{"formula": "trigonal Ga₅AlN₆ (gallium aluminum nitride)", "sg": "P3m1", "case": "-1% uniaxial strain along [11-20]", "xc": "PBEsol", "a [Å]": 3.169, "cell length c [Å]": 15.49, "crystallographic density D_x [g/cc]": 5.702, "nearest-neighbor distance averaged over all atoms [Å]": 1.926, "shortest N–neighbor distance in the first coordination shell [Å]": 1.895, "longest N–X distance (X = first-shell neighbor) [Å]": 1.957}
{"formula": "Ti4C3N", "sg": "R-3m", "case": "+1.5% biaxial strain in the (0001) plane", "xc": "PBEsol", "electronic density of states near the Fermi level (within about 0.2 eV) [states/eV per atom]": 0.197, "strain energy E_s [meV atom⁻¹]": 8.282, "mean biaxial stress (tension positive) [GPa]": 8.818}
{"formula": "monoclinic MgCdZn₄O₆ (magnesium cadmium zinc oxide)", "sg": "P2/m", "case": "-1.6% biaxial strain in the (001) plane", "xc": "PBEsol", "conduction-band effective mass [m_0]": 0.19}
{"formula": "orthorhombic CuZn₂O₃ (copper zinc oxide)", "sg": "Imm2", "xc": "PW91", "magnetic moment per atom [Bohr magnetons per atom]": 0.00}
{"formula": "orthorhombic ordered Hf₀.₅Zr₀.₅O₂", "sg": "Cmmm", "case": "+3% biaxial strain in the (001) plane", "xc": "PET-OMat-S (machine-learned potential)", "strain energy E_s [meV atom⁻¹]": 23.25, "mean biaxial stress (tension positive) [GPa]": 9.232}
{"formula": "rhombohedral MnZnTe₂ (manganese zinc telluride)", "sg": "R3m", "xc": "PET-OMat-S (machine-learned potential)", "remark": "not the ground state", "volume per atom [Å³/atom]": 30.9}
{"formula": "MnFe2", "sg": "Fmmm", "xc": "MEAM (force field)", "remark": "without LO-TO splitting", "highest-frequency Γ mode without LO–TO splitting [1/cm]": 247}
{"formula": "orthorhombic Ta₅V₃N₈ (tantalum vanadium nitride)", "sg": "Fmm2", "case": "+3.38% shear strain between [001] and [100]", "xc": "MACE-MPA-0 (machine-learned potential)", "strain energy E_s [meV atom⁻¹]": 2.959, "shear component of the stress tensor [GPa]": 2.776}